{"compound": "OH-terminated amorphous HfO2 (6.7 OH nm⁻²)", "system": "reaction GaCl3 → GaCl2* + Cl*, 1.19 nm² cell", "method": "rev-vdW-DF2//r2SCAN+rVV10", "remark": "not checked against measurements; one patch of a glass that a learned potential made; other bonds change too", "ΔE, separated reactants → adsorbed products [eV]": -1.69}
{"compound": "bare Mo(110) slab", "system": "reaction Ru(EtCp)(dmpd) → Ru(EtCp)* + dmpd* (Ru(EtCp)(dmpd) = (2,4-dimethylpentadienyl)(ethylcyclopentadienyl)ruthenium), 1.12 nm² cell, gas at 10 Pa", "method": "transition-state theory on optB88-vdW//r2SCAN+rVV10", "remark": "r2SCAN+rVV10 missed its lab check on sticking probabilities; a higher saddle may lie on the way; crowded by its periodic images; the adsorbed molecule has a nearly broken bond; with estimated vibrations", "base-10 logarithm of the per-site net rate in s⁻¹ at 150 °C, assuming no competing reactions": 1.8, "base-10 logarithm of the per-site net rate in s⁻¹ at 250 °C, assuming no competing reactions": 3.7, "base-10 logarithm of the per-site net rate in s⁻¹ at 350 °C, assuming no competing reactions": 4.1, "base-10 logarithm of the per-site net rate in s⁻¹ at 450 °C, assuming no competing reactions": 4.1}